First-principles data

TaOSe (Cmmm) | MACE-MPA-0 (machine-learned potential) | Voigt–Reuss–Hill shear modulus 63.33 GPa | E_Hill 164.2 GPa | Voigt-Reuss-Hill Poisson ratio ν_VRH 0.296 | speed of sound (longitudinal, polycrystalline) 4.909 km/s | polycrystalline shear wave velocity 2.641 km/s | θ_D from elastic constants 342.6 K
BeCd₂Te₃ (P3m1) | DFT (PBEsol) | Voigt–Reuss–Hill shear modulus 17.19 GPa | E_Hill 45.74 GPa | C11 65.93 GPa | C12 30.69 GPa | C13 31.29 GPa
ordered Hg₀.₅Cd₀.₅Se₀.₅Te₀.₅ (R3m) | PET-MAD-S 1.6 (machine-learned potential) | Voigt–Reuss–Hill shear modulus 12.35 GPa | E_Hill 33.77 GPa | C11 62.94 GPa | C12 32.65 GPa | C13 31.29 GPa | C33 63.26 GPa
CaMg₃O₈ (R3̄) | SevenNet-l3i5 (machine-learned potential) | Voigt–Reuss–Hill shear modulus 55.54 GPa | E_Hill 141.3 GPa | C11 185.6 GPa | C12 70.62 GPa | C13 54.18 GPa | C33 203.4 GPa
Pb₃SSe₂ (Immm) | DFT-LDA | Voigt–Reuss–Hill shear modulus 34.67 GPa | E_Hill 87.43 GPa | Voigt-Reuss-Hill Poisson ratio ν_VRH 0.261 | speed of sound (longitudinal, polycrystalline) 3.535 km/s | polycrystalline shear wave velocity 2.010 km/s | θ_D from elastic constants 224.1 K
SnSi₂O₆ (C2) | rigid-ion Morse (force field) | Voigt–Reuss–Hill shear modulus 14.08 GPa | E_Hill 34.78 GPa | Voigt-Reuss-Hill Poisson ratio ν_VRH 0.235 | speed of sound (longitudinal, polycrystalline) 3.471 km/s | polycrystalline shear wave velocity 2.044 km/s | θ_D from elastic constants 274.5 K
ordered Cd₀.₅Zn₀.₅Te (R3m) | PET-OMat-S (machine-learned potential) | Voigt–Reuss–Hill shear modulus 16.21 GPa | E_Hill 42.48 GPa | C11 60.67 GPa | C12 25.90 GPa | C13 22.56 GPa | C33 72.61 GPa
zinc blende tin carbide | DFT (PBE) | Voigt–Reuss–Hill shear modulus 85.71 GPa | E_Hill 209.1 GPa | C11 198.7 GPa | C12 87.03 GPa | C44 114.2 GPa
Pt₄Au₃ (R3m) | EAM (force field) | Voigt–Reuss–Hill shear modulus 34.63 GPa | E_Hill 96.81 GPa | C11 221.4 GPa | C12 138.7 GPa | C13 117.3 GPa | C33 231.1 GPa
ordered ZnS₀.₂₅Te₀.₇₅ (Pmm2) | SevenNet-l3i5 (machine-learned potential) | Voigt–Reuss–Hill shear modulus 20.21 GPa | E_Hill 53.36 GPa | Voigt-Reuss-Hill Poisson ratio ν_VRH 0.320 | speed of sound (longitudinal, polycrystalline) 3.836 km/s | polycrystalline shear wave velocity 1.974 km/s | θ_D from elastic constants 219.2 K
Zr6GaSn (P-6m2) | PET-OMat-S (machine-learned potential) | Voigt–Reuss–Hill shear modulus 40.89 GPa | E_Hill 107.5 GPa | C11 145.5 GPa | C12 85.70 GPa | C13 59.77 GPa | C33 166.1 GPa
Pd₃Ag (I4/mmm) | EAM (force field) | Voigt–Reuss–Hill shear modulus 42.71 GPa | E_Hill 118.3 GPa | C11 204.6 GPa | C12 156.4 GPa | C13 155.9 GPa | C33 203.6 GPa